DFT results

initially bare 4H-SiC(11-20), after adsorbing 14.9 HCl per nm², removal of one surface atom as SiCl3(g), 1.07 nm² cell | rev-vdW-DF2//r2SCAN+rVV10 (remark: not checked against measurements; a rebuilt layer, which a real surface needn't reach; an upper bound) | removal energy (at the easiest site found, with any ligands taken from the surface) 3.18 eV
clean p(2×2)-reconstructed Ge(100) surface with asymmetric (buckled) dimers after uptake of 6.3 HCl/nm², removal of one surface atom as GeH2Cl(g), in-plane supercell area: 1.28 nm2 | RPBE//r2SCAN+rVV10 (remark: not checked against measurements; a rebuilt layer, which a real surface needn't reach; an upper bound) | removal energy (at the easiest site found, with any ligands taken from the surface) 2.03 eV
initially bare In0.5Ga0.5As(110), after adsorbing 5.5 Cl per nm², removal of one surface atom as InCl3(g), 1.46 nm² cell | rev-vdW-DF2//r2SCAN+rVV10 (remark: not checked against measurements; a rebuilt layer, which a real surface needn't reach; an upper bound; the alloy is an ordered stand-in) | removal energy (at the easiest site found, with any ligands taken from the surface) 2.79 eV
Si(111), with one F on each top Si atom, after adsorbing 10.4 F per nm², removal of one surface atom as SiF3(g), 1.15 nm² cell | rev-vdW-DF2//r2SCAN+rVV10 (remark: not checked against measurements; a rebuilt layer, which a real surface needn't reach; an upper bound) | removal energy (at the easiest site found, with any ligands taken from the surface) 2.56 eV
SrO-terminated tetragonal SrTiO3(001), initially clean, with 9.9 HCl nm⁻² adsorbed, removal of one surface atom as H2O(g), in-plane supercell area: 1.21 nm2 | rev-vdW-DF2//r2SCAN+rVV10 (remark: not checked against measurements; a rebuilt layer, which a real surface needn't reach; an upper bound) | removal energy (at the easiest site found, with any ligands taken from the surface) 1.30 eV
GaAs(110) slab, initially bare, with Br surface coverage of 4.4 atoms per square nanometre, removal of one surface atom as AsBr3(g), in-plane supercell area: 1.35 nm2 | rev-vdW-DF2//r2SCAN+rVV10 (remark: not checked against measurements; a rebuilt layer, which a real surface needn't reach; an upper bound) | removal energy (at the easiest site found, with any ligands taken from the surface) 5.70 eV
bare Ta(110) following chlorine adsorption, 13.0 × 10¹⁴ cm⁻² Cl added, removal of one surface atom as TaCl3(g), in-plane supercell area: 0.92 nm2 | r2SCAN+rVV10 (remark: not checked against measurements; an upper bound) | removal energy (at the easiest site found, with any ligands taken from the surface) 2.74 eV
restructured low-cristobalite SiO2(101) carrying NH2, after uptake of 4.9 HF nm⁻², removal of one surface atom as H2O(g), in-plane supercell area: 1.63 nm2 | HSE06//r2SCAN+rVV10 (remark: not checked against measurements; an upper bound; the surface is metastable, as it has a lower form) | removal energy (at the easiest site found, with any ligands taken from the surface) 4.10 eV